Computed values

MgHg$_2$Te$_3$ (No. 119) was studied in r²SCAN, where its atomic volume equals 34.9 A^3/atom.
Within LDA, ordered Hf$_{0.5}$Ti$_{0.5}$Si$_{0.5}$Ge$_{0.5}$ (No. 6) is found to have a density of states within about 0.2 eV of the Fermi energy of 0.337 states/eV per atom.
Within PBE, the (001) facet of NaLuO$_2$ (No. 141) (thickness t = 7.5 Å) is found to have an E$_{vac}$ − E$_{CBM}$ of 1.49 eV.
In the lab, bulk LiInTe2 (tetragonal, I-42d) shows a band gap of 1.5 eV (direct). The (11$\bar{2}$0) facet of LiInTe$_2$ (No. 156) (thickness t = 11.3 Å) was studied in HSE06, where its calculated smallest valence-to-conduction band gap at the same k-point equals 1.709 eV.
Within HSE06, Hf$_2$TiVO$_8$ (No. 1) (remark: doubtful) is found to have a calculated widest DOS gap near the Fermi level E$_F$ of 2.733 eV.
Within PBE, indium incorporated on the zinc sublattice ($\mathrm{In_{Zn}}$) in ZnS (No. 156) (1 out of 18) is found to have an a of 3.878 angstrom, a cell length c of 6.370 angstrom, an avg. dopant–NN distance (4 neighbors) of 2.624 angstrom and a relative change in volume per atom of 2.682 %.
A sheet of PbHgTe2 (R3m) (3 layers) was studied in optB86b-vdW (remark: doubtful), where its E$_{vac}$ − E$_{CBM}$ equals 4.92 eV.
Within PBEsol, the (001) facet of Al$_2$Cu (No. 10) (thickness t = 6.5 Å) is found to have a density of states within about 0.2 eV of the Fermi energy of 0.397 states/eV per atom.